Q: What does HSE give for the (11-20) surface of wurtzite CdTe in P63mc (9.2 Å film)?
A: The electron affinity χ is 3.41 eV.
Measurements on CdTe (F-43m) find an electron affinity of 4.28 eV (p-type).

Task: estimate the r²SCAN result for GaInNAs (11-20) in No. 160 (3.8 Å film).
Answer: electron affinity χ 3.58 eV

Task: estimate the GGA-PBEsol result for the (0001) surface of α-quartz SiO2 in P3221 (7.4 Å film).
Answer: electron affinity χ 4.92 eV
Experimentally, SiO2 (amorphous) has an electron affinity of 0.9 eV (300 K, approximate).

Task: estimate the r²SCAN result for magnesium silicon nitride (11-20) in No. 156 (6.2 Å film).
Answer: electron affinity χ 2.83 eV

Q: What does r²SCAN give for ordered Ba<sub>0.5</sub>Sr<sub>0.5</sub>O (11-20) in No. 166 (9.6 Å film)?
A: The electron affinity χ is 0.96 eV.

Task: estimate the PBE0@PBE result for indium monoiodide (010) in No. 63 (18.7 Å film).
Answer: electron affinity χ 2.83 eV

Q: What does r²SCAN give for a two-dimensional structure of SnSi<sub>3</sub>H (with F for the outermost H)?
A: The electron affinity χ is 5.83 eV.

Q: What does HSE give for potassium fluoride (001) in No. 225 (21.2 Å film)?
A: The electron affinity χ is 0.82 eV.

Task: estimate the GGA-PBEsol result for GeSc<sub>2</sub>Te<sub>4</sub> (100) in No. 119 (5.9 Å film).
Answer: electron affinity χ 4.17 eV

Task: estimate the LDA result for a sheet of BiSc2SbSe2Te4.
Answer: electron affinity χ 4.93 eV

Task: estimate the PBEsol+D3(BJ) result for ordered In<sub>0.6</sub>Al<sub>0.4</sub>P<sub>0.8</sub>As<sub>0.2</sub> (11-20) in No. 160 (6.1 Å film).
Answer: electron affinity χ 4.72 eV

Q: What does LDA give for the (100) surface of α-cristobalite-like CO2 in P41212 (8.0 Å film)?
A: The electron affinity χ is 4.14 eV.

Q: What does WC give for lead metaantimonate (11-20) in No. 162 (5.4 Å film)?
A: The electron affinity χ is 4.31 eV.

Task: estimate the r2SCAN+rVV10 result for a sheet of W2S3Se in Pm (2 layers) (remark: doubtful).
Answer: electron affinity χ 3.73 eV

Task: estimate the HSE06@PBE result for a two-dimensional structure of ordered PbS<sub>0.25</sub>Se<sub>0.5</sub>Te<sub>0.25</sub> in No. 8 (2 layers) (remark: doubtful).
Answer: electron affinity χ 3.36 eV

Q: What does LDA give for a sheet of Ge2SSe in Pmc21 (4 layers) (remark: doubtful)?
A: The electron affinity χ is 3.72 eV.